DFT results

Cr5Se8Tl (space group C2/m, monoclinic), Tl_{i} (q = 0) center, supercell size: 28 atoms | GGA-PBEsol (remark: doubtful: it relaxed to a cell whose proportions differ from the given one's by over 8%) | total magnetization of the cell: 30.11 μ_B | maximum local spin moment: 2.926 μ_B
antiperovskite Ca3OSn, Sb_{Sn} center, 1/8 substitution | r²SCAN+D3(BJ) (remark: doubtful) | total magnetization of the cell: 0.250 μ_B | maximum local spin moment: 0.006 μ_B
LiNbO3-type ZnTiO3 (space group R3c), W substituting for Ti, 1 in 8 | WC | total magnetization of the cell: 2 μ_B | maximum local spin moment: 0.545 μ_B
As8Ga9N (space group P31m, trigonal), H_{i} (q = 0) center, supercell size: 36 atoms | DFT-LDA (remark: doubtful: the moment doesn't fit the electron count, so bands are partly filled on this k-mesh) | total magnetization of the cell: 0.752 μ_B | maximum local spin moment: 0.108 μ_B
Ba3W2O9 (space group R-3c), Sb substituting for W, 1 in 4 | r²SCAN+rVV10 | total magnetization of the cell: 1 μ_B | maximum local spin moment: 0.154 μ_B
β-iron disilicide, Br_{Fe} center (site 2 of 2), 1/16 substitution | DFT-LDA | total magnetization of the cell: 0.917 μ_B | maximum local spin moment: 0.245 μ_B
Hf3O12Pb4Ti (space group Pm, monoclinic), Al_{Pb} center (site 2 of 3), with 12.5% aluminum | r2SCAN meta-GGA | total magnetization of the cell: 1 μ_B | maximum local spin moment: 0.461 μ_B
O7Sn2Sr3 (space group Cmcm, orthorhombic), Au_{Sn} center, 1/4 substitution | GGA-PBEsol (remark: doubtful) | total magnetization of the cell: 0.250 μ_B | maximum local spin moment: 0.096 μ_B
BaMgAsH (space group P4/nmm), neutral H interstitial, 32-atom cell | r²SCAN+D3(BJ) | total magnetization of the cell: 1 μ_B | maximum local spin moment: 0.207 μ_B
As2Hg3S3Se10Zn12 (space group Cm, monoclinic), mid pair | r2SCAN meta-GGA (remark: doubtful) | total magnetization of the cell: 0.392 μ_B | maximum local spin moment: 0.070 μ_B
Br2Cl2CuRb2 (space group P21/c, monoclinic), Ag_{Cu} center, 1/4 substitution | PBEsol+D3(BJ) (remark: doubtful: the k-mesh, or the interpolation on it, may be too coarse) | total magnetization of the cell: 0.000 μ_B | maximum local spin moment: 0.000 μ_B
AsGa2In5Sb6 (space group Cm, monoclinic), V_{Ga} (q = 0) center (next to 4 Sb), supercell size: 42 atoms | GGA-PBEsol (remark: doubtful: the moment doesn't fit the electron count, so bands are partly filled on this k-mesh) | total magnetization of the cell: 0.758 μ_B | maximum local spin moment: 0.088 μ_B
Th2N2S (space group P-3m1), As substituting for S, 1 in 6 | r2SCAN meta-GGA (remark: doubtful: the moment doesn't fit the electron count, so bands are partly filled on this k-mesh) | total magnetization of the cell: 0.838 μ_B | maximum local spin moment: 0.261 μ_B
Ga6NP5 (space group P3m1), neutral P vacancy (site 3 of 5), 48-atom cell | HSE06 hybrid DFT (remark: doubtful) | total magnetization of the cell: 0.500 μ_B | maximum local spin moment: 0.059 μ_B
wurtzite-stannite Cu2MgS4Si, Rh_{Cu} center, 1/8 substitution | GGA-PBEsol | total magnetization of the cell: 2 μ_B | maximum local spin moment: 0.938 μ_B
hexagonal delafossite CuO2Y, Si_{Cu} center, 1/8 substitution | GGA-PBEsol (remark: doubtful) | total magnetization of the cell: 0.498 μ_B | maximum local spin moment: 0.044 μ_B